First-principles data

polar Pca2₁ phase of Hf0.5Zr0.5O2 with 6.25 cat.% Sr and 12.5 cat.% Ta, zero pressure, one Hf13Zr13Ta4Sr2O64 SQS
functional: DFT (PBEsol)
remark: not checked against measurements
arithmetic mean of the Voigt and Reuss bulk moduli: 199 GPa
Hill-averaged shear modulus: 94 GPa

polar Pca2₁ phase of ZrO2 with 6.25 cat.% Mg and 12.5 cat.% Nb, zero pressure, one Zr26Nb4Mg2O64 SQS
functional: r2SCAN meta-GGA
remark: not checked against measurements
arithmetic mean of the Voigt and Reuss bulk moduli: 178 GPa
Hill-averaged shear modulus: 96 GPa

polar orthorhombic (Pca21) ZrO2 with N on 3.12% of the anion sites and Cl on 3.12% of the anion sites, stress-free, Zr32O60N2Cl2 cell
functional: DFT-LDA
remark: not checked against measurements
arithmetic mean of the Voigt and Reuss bulk moduli: 215 GPa
Hill-averaged shear modulus: 104 GPa

polar Pca2₁ phase of ZrO2 with 6.25 cat.% Zn and 6.25 cat.% Mo, zero pressure, one Zr28Zn2Mo2O64 SQS
functional: r2SCAN meta-GGA
remark: not checked against measurements
arithmetic mean of the Voigt and Reuss bulk moduli: 136 GPa
Hill-averaged shear modulus: 85 GPa

P42/nmc tetragonal HfO2 containing 6.25% strontium and 12.5% niobium on the metal sites, zero pressure, one Hf26Nb4Sr2O64 SQS
functional: r2SCAN+rVV10
remark: not checked against measurements; the tetragonal cell is distorted, and is tetragonal only on average
arithmetic mean of the Voigt and Reuss bulk moduli: 161 GPa
Hill-averaged shear modulus: 39 GPa

Ho-substituted polar orthorhombic Hf0.5Zr0.5O2 with Ho on 18.8% of cation sites and 4.69% of the O sites vacant to compensate it, zero pressure, one Hf13Zr13Ho6O61 SQS
functional: r2SCAN+rVV10
remark: not checked against measurements; the polar phase is strongly distorted; a more distorted form of the stress-free polar phase is lower
arithmetic mean of the Voigt and Reuss bulk moduli: 191 GPa
Hill-averaged shear modulus: 78 GPa

polar Pca2₁ phase of Hf0.5Zr0.5O2 with 6.25 cat.% Ba and 12.5 cat.% Nb, zero pressure, one Hf13Zr13Nb4Ba2O64 SQS
functional: DFT (PBEsol)
remark: not checked against measurements
arithmetic mean of the Voigt and Reuss bulk moduli: 175 GPa
Hill-averaged shear modulus: 91 GPa

polar Pca2₁ phase of HfO2 with 6.25 cat.% Ca and 12.5 cat.% Ta, zero pressure, one Hf26Ta4Ca2O64 SQS
functional: HSE06 hybrid DFT
remark: not checked against measurements
arithmetic mean of the Voigt and Reuss bulk moduli: 201 GPa
Hill-averaged shear modulus: 106 GPa

Eu-substituted polar orthorhombic Hf0.5Zr0.5O2 with Eu on 12.5% of cation sites and 3.12% of the O sites vacant to compensate it, zero pressure, one Hf14Zr14Eu4O62 SQS
functional: DFT-LDA
remark: not checked against measurements
arithmetic mean of the Voigt and Reuss bulk moduli: 219 GPa
Hill-averaged shear modulus: 90 GPa

Hf0.5Zr0.5O2:(Gd,F) in the polar Pca2₁ phase, 12.5% cation-site Gd and 6.25% anion-site F, zero pressure, one Hf14Zr14Gd4O60F4 SQS
functional: HSE06 hybrid DFT
remark: not checked against measurements
arithmetic mean of the Voigt and Reuss bulk moduli: 202 GPa
Hill-averaged shear modulus: 101 GPa

Ho-substituted polar orthorhombic ZrO2 with Ho on 18.8% of cation sites and 4.69% of the O sites vacant to compensate it, zero pressure, one Zr26Ho6O61 SQS
functional: r2SCAN+rVV10
remark: not checked against measurements; the polar phase is strongly distorted; a more distorted form of the stress-free polar phase is lower
arithmetic mean of the Voigt and Reuss bulk moduli: 197 GPa
Hill-averaged shear modulus: 81 GPa

S-for-anion substituted Pca21 Hf0.5Zr0.5O2, 1.56% of the anion sites, zero pressure, one Hf16Zr16O63S SQS
functional: HSE06 hybrid DFT
remark: not checked against measurements
arithmetic mean of the Voigt and Reuss bulk moduli: 208 GPa
Hill-averaged shear modulus: 110 GPa

polar orthorhombic (Pca21) ZrO2 with Sc on 12.5% of the cation sites and Mo on 6.25% of the cation sites, stress-free, one quasi-random Zr26Sc4Mo2O64 cell
functional: DFT-LDA
remark: not checked against measurements; uncertain, as one strain is very soft
arithmetic mean of the Voigt and Reuss bulk moduli: 199 GPa
Hill-averaged shear modulus: 101 GPa

Hf0.5Zr0.5O2 in the monoclinic P21/c phase, Ga substituting on 3.12% of cation sites and F on 1.56% of anion sites, zero pressure, one Zr16Hf15GaO63F SQS
functional: r2SCAN+rVV10
remark: not checked against measurements
arithmetic mean of the Voigt and Reuss bulk moduli: 182 GPa
Hill-averaged shear modulus: 93 GPa

polar orthorhombic (Pca2_1) Hf0.5Zr0.5O2, Gd on 6.25% of cation sites, Ge on 3.12% of cation sites, compensating O vacancies on 1.56% of O sites, zero pressure, one Zr15Hf14Gd2GeO63 SQS
functional: r2SCAN+rVV10
remark: not checked against measurements
arithmetic mean of the Voigt and Reuss bulk moduli: 202 GPa
Hill-averaged shear modulus: 94 GPa

polar orthorhombic (Pca21) ZrO2 with Mg on 6.25% of the cation sites and W on 6.25% of the cation sites, stress-free, one quasi-random Zr28Mg2W2O64 cell
functional: DFT-LDA
remark: not checked against measurements
arithmetic mean of the Voigt and Reuss bulk moduli: 209 GPa
Hill-averaged shear modulus: 102 GPa

polar Pca2₁ phase of Hf0.5Zr0.5O2 with 3.12 cat.% Sr and 3.12 cat.% W, zero pressure, one Hf15Zr15SrWO64 SQS
functional: r2SCAN meta-GGA
remark: not checked against measurements
arithmetic mean of the Voigt and Reuss bulk moduli: 186 GPa
Hill-averaged shear modulus: 102 GPa

Hf0.5Zr0.5O2 in the monoclinic P21/c phase, Sc substituting on 3.12% of cation sites and F on 1.56% of anion sites, zero pressure, one Zr16Hf15ScO63F SQS
functional: r2SCAN+rVV10
remark: not checked against measurements
arithmetic mean of the Voigt and Reuss bulk moduli: 182 GPa
Hill-averaged shear modulus: 97 GPa

polar orthorhombic (Pca21) HfO2 with Sr on 6.25% of the cation sites and Ta on 12.5% of the cation sites, stress-free, one quasi-random Hf26Ta4Sr2O64 cell
functional: r2SCAN meta-GGA
remark: not checked against measurements
arithmetic mean of the Voigt and Reuss bulk moduli: 193 GPa
Hill-averaged shear modulus: 100 GPa

polar Pca2₁ phase of HfO2 with 6.25 cat.% Al and 3.12 cat.% Mo, zero pressure, one Hf29Al2MoO64 SQS
functional: r2SCAN meta-GGA
remark: not checked against measurements; uncertain, as one strain is very soft
arithmetic mean of the Voigt and Reuss bulk moduli: 139 GPa
Hill-averaged shear modulus: 90 GPa

polar orthorhombic (Pca21) HfO2 with N on 1.56% of the anion sites and H on 1.56% of the anion sites, Hf32O62NH periodic cell, no epitaxial constraint, relaxed lattice
functional: r2SCAN+rVV10
remark: not checked against measurements
arithmetic mean of the Voigt and Reuss bulk moduli: 230 GPa
Hill-averaged shear modulus: 120 GPa

polar orthorhombic (Pca21) HfO2 with Ca on 6.25% of the cation sites and Nb on 12.5% of the cation sites, stress-free, one quasi-random Hf26Nb4Ca2O64 cell
functional: r2SCAN meta-GGA
remark: not checked against measurements
arithmetic mean of the Voigt and Reuss bulk moduli: 199 GPa
Hill-averaged shear modulus: 101 GPa

Eu-substituted polar orthorhombic ZrO2 with Eu on 6.25% of cation sites and 1.56% of the O sites vacant to compensate it, zero pressure, one Zr30Eu2O63 SQS
functional: HSE06 hybrid DFT
remark: not checked against measurements
arithmetic mean of the Voigt and Reuss bulk moduli: 206 GPa
Hill-averaged shear modulus: 97 GPa

o-HfO2 (Pca21) with 12.5 cation % La filled layer by layer into adjacent cation planes stacked along [001] and compensating vacancies at 3.12% of the O positions, Hf28La4O62 periodic cell, no epitaxial constraint, relaxed lattice
functional: r2SCAN meta-GGA
remark: not checked against measurements; the polar phase is strongly distorted
arithmetic mean of the Voigt and Reuss bulk moduli: 205 GPa
Hill-averaged shear modulus: 91 GPa